crystal  symmetry  method  result  measured
GaAlN2  R3m  PET-OMat-S (machine-learned potential)  elastic stiffness c44 98.58 GPa; Hill-averaged Poisson ratio 0.237; Vickers hardness H_V from an empirical formula 17.35 GPa; isotropic aggregate V_P 8.486 km s⁻¹; transverse sound velocity v_t of the polycrystalline aggregate 4.984 km s⁻¹; Debye temperature from elastic wave velocities 735.2 K  -
Hg2SSe  P-4m2  AM05  elastic stiffness c44 23.17 GPa; Hill-averaged Poisson ratio 0.361; isotropic aggregate V_P 3.078 km s⁻¹; transverse sound velocity v_t of the polycrystalline aggregate 1.434 km s⁻¹; Debye temperature from elastic wave velocities 159.3 K  -
Na2LaNdO4  I-4m2, #119  MACE-MPA-0 (machine-learned potential)  elastic stiffness c44 45.62 GPa; Hill-averaged Poisson ratio 0.292; isotropic aggregate V_P 5.340 km s⁻¹; transverse sound velocity v_t of the polycrystalline aggregate 2.894 km s⁻¹; Debye temperature from elastic wave velocities 379.9 K  -
palladium  -  r²SCAN  elastic stiffness c44 61.15 GPa; Hill-averaged Poisson ratio 0.397; isotropic aggregate V_P 4.520 km s⁻¹; transverse sound velocity v_t of the polycrystalline aggregate 1.870 km s⁻¹; Debye temperature from elastic wave velocities 255.5 K  C44 72 GPa (cubic, single crystal, 298 K, adiabatic), Poisson's ratio 0.39 (fcc, 298 K, annealed), longitudinal speed of sound 4540 m/s, or 4.54 km/s (fcc, 293 K), transverse speed of sound 1900 m/s (fcc), Debye temperature 275 K (fcc, calorimetric, approximate)